BaAuTl3 intermetallic [I4mm] by DFT-PBEsol => frequency of the lowest Γ-point optical mode 24 cm⁻¹, ω_max(Γ) without LO-TO splitting 122 cm⁻¹, vibrational frequency of barium moving in phase with its own copies 59 cm⁻¹
orthorhombic SiP by r2SCAN+rVV10 => frequency of the lowest Γ-point optical mode 30 cm⁻¹, highest phonon frequency at Γ with the non-analytical term correction 553 cm⁻¹
lithium platinum sulfide (LiPt2S3) [P6_3mc] by r2SCAN+rVV10 => frequency of the lowest Γ-point optical mode 25 cm⁻¹, highest phonon frequency at Γ with the non-analytical term correction 362 cm⁻¹
lead sulfide (PbS) [I4_1/amd] by r2SCAN+rVV10 => frequency of the lowest Γ-point optical mode -1 cm⁻¹, highest phonon frequency at Γ with the non-analytical term correction 272 cm⁻¹
KI3Cl2 [P2/c] by r2SCAN+rVV10 => frequency of the lowest Γ-point optical mode 21 cm⁻¹, highest phonon frequency at Γ with the non-analytical term correction 253 cm⁻¹
ZnBr3Cl [C2/c] by r2SCAN+rVV10 => frequency of the lowest Γ-point optical mode 21 cm⁻¹, highest phonon frequency at Γ with the non-analytical term correction 307 cm⁻¹
Cd4Te6O13Cl6 [P-1] by r2SCAN+D4 => frequency of the lowest Γ-point optical mode 30 cm⁻¹, highest phonon frequency at Γ with the non-analytical term correction 788 cm⁻¹, lowest principal value of static εr 8.39
HgMo3Te2Se4 [P-6m2] by r2SCAN+rVV10 => frequency of the lowest Γ-point optical mode -14 cm⁻¹, highest phonon frequency at Γ with the non-analytical term correction 348 cm⁻¹